Q: What does r2SCAN meta-GGA give for bulk SiGe (F-43m) in which 3.7% of the germanium sites are occupied by gallium (impurity density 8.7×10²⁰ cm⁻³) (ordered alloy supercell, periodic charge-neutral doping, pristine r2SCAN lattice constants, SOC not included) (remark: not checked against measurements)?
A: The height of the L valley above the bottom of the conduction band in the pure host is 0.421 eV and the doping-induced shift of the L valley relative to the conduction band edge is 0.006 eV.

Q: What does HSE06 on r2SCAN geometries give for SiGe (F-43m) with C on 3.12% of the Ge sites (7.3×10²⁰ cm⁻³) (ordered alloy, periodic array of neutral dopants, at the undoped r2SCAN lattice, no spin-orbit coupling) (remark: not checked against measurements)?
A: The height of the L valley above the bottom of the conduction band in the pure host is 0.427 eV and the doping-induced shift of the L valley relative to the conduction band edge is -0.031 eV.

Task: estimate the HSE06 on r2SCAN geometries result for bulk SiGe (F-43m) in which 1.56% of the silicon sites are occupied by tin (impurity density 3.7×10²⁰ cm⁻³) (ordered alloy supercell, periodic charge-neutral doping, pristine r2SCAN lattice constants, SOC not included) (remark: not checked against measurements).
Answer: height of the L valley above the bottom of the conduction band in the pure host 0.427 eV and doping-induced shift of the L valley relative to the conduction band edge 0.000 eV

Task: estimate the r2SCAN meta-GGA result for bulk SiGe (F-43m) in which 0.926% of the germanium sites are occupied by gallium (impurity density 2.2×10²⁰ cm⁻³) (ordered alloy supercell, periodic charge-neutral doping, pristine r2SCAN lattice constants, SOC not included) (remark: not checked against measurements).
Answer: height of the L valley above the bottom of the conduction band in the pure host 0.421 eV and doping-induced shift of the L valley relative to the conduction band edge 0.002 eV

Q: What does LAK on r2SCAN geometries give for bulk GaAs (F-43m) in which 3.12% of the gallium sites are occupied by zinc (impurity density 6.9×10²⁰ cm⁻³) (neutral dopants in a periodic supercell, undoped r2SCAN lattice parameters, without SOC) (remark: not checked against measurements)?
A: The height of the L valley above the bottom of the conduction band in the pure host is 0.269 eV and the doping-induced shift of the L valley relative to the conduction band edge is 0.007 eV.

Task: estimate the r2SCAN meta-GGA result for GaAs (F-43m) at 6.25% Al occupancy of the Ga site (1.4×10²¹ Al atoms per cm³) (neutral dopants in a periodic supercell, undoped r2SCAN lattice parameters, without SOC) (remark: not checked against measurements).
Answer: height of the L valley above the bottom of the conduction band in the pure host 0.411 eV and doping-induced shift of the L valley relative to the conduction band edge -0.033 eV

Task: estimate the LAK on r2SCAN geometries result for bulk GaAs (F-43m) in which 1.56% of the arsenic sites are occupied by nitrogen (impurity density 3.4×10²⁰ cm⁻³) (neutral dopants in a periodic supercell, undoped r2SCAN lattice parameters, without SOC) (remark: not checked against measurements).
Answer: height of the L valley above the bottom of the conduction band in the pure host 0.271 eV

Task: estimate the r2SCAN meta-GGA result for bulk SiGe (F-43m) in which 1.56% of the silicon sites are occupied by aluminum (impurity density 3.7×10²⁰ cm⁻³) (ordered alloy supercell, periodic charge-neutral doping, pristine r2SCAN lattice constants, SOC not included) (remark: not checked against measurements).
Answer: height of the L valley above the bottom of the conduction band in the pure host 0.421 eV and doping-induced shift of the L valley relative to the conduction band edge 0.000 eV

Q: What does LAK on r2SCAN geometries give for SiGe (F-43m) at 6.25% P occupancy of the Ge site (1.5×10²¹ P atoms per cm³) (ordered alloy supercell, periodic charge-neutral doping, pristine r2SCAN lattice constants, SOC not included) (remark: not checked against measurements)?
A: The height of the L valley above the bottom of the conduction band in the pure host is 0.450 eV and the doping-induced shift of the L valley relative to the conduction band edge is -0.028 eV.

Q: What does LAK on r2SCAN geometries give for GaAs (F-43m) with Bi on 1.56% of the As sites (3.4×10²⁰ cm⁻³) (periodic array of neutral dopants, at the undoped r2SCAN lattice, no spin-orbit coupling) (remark: not checked against measurements)?
A: The height of the L valley above the bottom of the conduction band in the pure host is 0.271 eV and the doping-induced shift of the L valley relative to the conduction band edge is -0.001 eV.

Task: estimate the LAK on r2SCAN geometries result for bulk GaAs (F-43m) in which 3.7% of the gallium sites are occupied by tin (impurity density 8.1×10²⁰ cm⁻³) (neutral dopants in a periodic supercell, undoped r2SCAN lattice parameters, without SOC) (remark: not checked against measurements).
Answer: height of the L valley above the bottom of the conduction band in the pure host 0.272 eV and doping-induced shift of the L valley relative to the conduction band edge 0.008 eV

Task: estimate the HSE06 on r2SCAN geometries result for GaAs (F-43m) at 6.25% S occupancy of the As site (1.4×10²¹ S atoms per cm³) (neutral dopants in a periodic supercell, undoped r2SCAN lattice parameters, without SOC) (remark: not checked against measurements).
Answer: height of the L valley above the bottom of the conduction band in the pure host 0.414 eV and doping-induced shift of the L valley relative to the conduction band edge 0.148 eV

Task: estimate the TASK on r2SCAN geometries result for GaAs (F-43m) with C on 6.25% of the Ga sites (1.4×10²¹ cm⁻³) (periodic array of neutral dopants, at the undoped r2SCAN lattice, no spin-orbit coupling) (remark: not checked against measurements; its carriers are neither clearly free nor bound).
Answer: height of the L valley above the bottom of the conduction band in the pure host 0.340 eV

Q: What does r2SCAN meta-GGA give for SiGe (F-43m) at 6.25% Sb occupancy of the Ge site (1.5×10²¹ Sb atoms per cm³) (ordered alloy supercell, periodic charge-neutral doping, pristine r2SCAN lattice constants, SOC not included) (remark: not checked against measurements)?
A: The height of the L valley above the bottom of the conduction band in the pure host is 0.421 eV and the doping-induced shift of the L valley relative to the conduction band edge is 0.019 eV.

Q: What does LAK on r2SCAN geometries give for bulk SiGe (F-43m) in which 1.56% of the germanium sites are occupied by aluminum (impurity density 3.7×10²⁰ cm⁻³) (ordered alloy supercell, periodic charge-neutral doping, pristine r2SCAN lattice constants, SOC not included) (remark: not checked against measurements)?
A: The height of the L valley above the bottom of the conduction band in the pure host is 0.451 eV and the doping-induced shift of the L valley relative to the conduction band edge is 0.001 eV.

Q: What does r2SCAN meta-GGA give for bulk GaAs (F-43m) in which 1.56% of the gallium sites are occupied by germanium (impurity density 3.4×10²⁰ cm⁻³) (neutral dopants in a periodic supercell, undoped r2SCAN lattice parameters, without SOC) (remark: not checked against measurements)?
A: The height of the L valley above the bottom of the conduction band in the pure host is 0.410 eV and the doping-induced shift of the L valley relative to the conduction band edge is 0.081 eV.

Q: What does TASK on r2SCAN geometries give for bulk GaAs (F-43m) in which 3.7% of the arsenic sites are occupied by carbon (impurity density 8.1×10²⁰ cm⁻³) (neutral dopants in a periodic supercell, undoped r2SCAN lattice parameters, without SOC) (remark: not checked against measurements)?
A: The height of the L valley above the bottom of the conduction band in the pure host is 0.337 eV and the doping-induced shift of the L valley relative to the conduction band edge is 0.222 eV.

Task: estimate the LAK on r2SCAN geometries result for SiGe (F-43m) with In on 3.12% of the Si sites (7.3×10²⁰ cm⁻³) (ordered alloy, periodic array of neutral dopants, at the undoped r2SCAN lattice, no spin-orbit coupling) (remark: not checked against measurements).
Answer: height of the L valley above the bottom of the conduction band in the pure host 0.451 eV and doping-induced shift of the L valley relative to the conduction band edge 0.020 eV

Task: estimate the HSE06 on r2SCAN geometries result for bulk SiGe (F-43m) in which 3.12% of the silicon sites are occupied by bismuth (impurity density 7.3×10²⁰ cm⁻³) (ordered alloy supercell, periodic charge-neutral doping, pristine r2SCAN lattice constants, SOC not included) (remark: not checked against measurements).
Answer: height of the L valley above the bottom of the conduction band in the pure host 0.427 eV and doping-induced shift of the L valley relative to the conduction band edge 0.016 eV

Task: estimate the LAK on r2SCAN geometries result for bulk SiGe (F-43m) in which 0.926% of the germanium sites are occupied by antimony (impurity density 2.2×10²⁰ cm⁻³) (ordered alloy supercell, periodic charge-neutral doping, pristine r2SCAN lattice constants, SOC not included) (remark: not checked against measurements).
Answer: height of the L valley above the bottom of the conduction band in the pure host 0.451 eV and doping-induced shift of the L valley relative to the conduction band edge 0.005 eV

Q: What does TASK on r2SCAN geometries give for bulk SiGe (F-43m) in which 1.56% of the germanium sites are occupied by boron (impurity density 3.7×10²⁰ cm⁻³) (ordered alloy supercell, periodic charge-neutral doping, pristine r2SCAN lattice constants, SOC not included) (remark: not checked against measurements)?
A: The height of the L valley above the bottom of the conduction band in the pure host is 0.541 eV and the doping-induced shift of the L valley relative to the conduction band edge is -0.012 eV.

Q: What does r2SCAN meta-GGA give for bulk GaAs (F-43m) in which 1.56% of the gallium sites are occupied by silicon (impurity density 3.4×10²⁰ cm⁻³) (neutral dopants in a periodic supercell, undoped r2SCAN lattice parameters, without SOC) (remark: not checked against measurements)?
A: The height of the L valley above the bottom of the conduction band in the pure host is 0.410 eV and the doping-induced shift of the L valley relative to the conduction band edge is -0.002 eV.

Task: estimate the TASK on r2SCAN geometries result for bulk SiGe (F-43m) in which 3.12% of the silicon sites are occupied by nitrogen (impurity density 7.3×10²⁰ cm⁻³) (ordered alloy supercell, periodic charge-neutral doping, pristine r2SCAN lattice constants, SOC not included) (remark: not checked against measurements).
Answer: height of the L valley above the bottom of the conduction band in the pure host 0.541 eV

Task: estimate the TASK on r2SCAN geometries result for GaAs (F-43m) with Mg on 3.12% of the Ga sites (6.9×10²⁰ cm⁻³) (periodic array of neutral dopants, at the undoped r2SCAN lattice, no spin-orbit coupling) (remark: not checked against measurements).
Answer: height of the L valley above the bottom of the conduction band in the pure host 0.337 eV and doping-induced shift of the L valley relative to the conduction band edge 0.009 eV